Computed values

B3LYP gives P on the O site (PO) (next to 2 Ti) in tetragonal perovskite PTO (4.17% P doping, +2% biaxial strain in the (001) plane) (remark: doubtful) a calculated widest band gap in the vicinity of the Fermi level of 1.174 eV.
GGA-PBE gives monoclinic TaNO (space group No. 12) (remark: doubtful: it includes the strain energy of another functional's geometry) a formation energy of -2.0 eV per atom.
r²SCAN gives monoclinic TaWMo2N4 (space group No. 10) a cell length a of 4.946 Å, a unit-cell parameter b of 2.880 Å and a lattice parameter c of 5.749 Å.
GGA-PBE predicts that Co substituting for Pt in half-Heusler TiPtGe (space group F-43m) (1 in 8) (remark: doubtful) has a net μ_spin per cell of 0.379 Bohr magnetons and a highest spin magnetic moment among all atomic sites of 0.039 Bohr magnetons.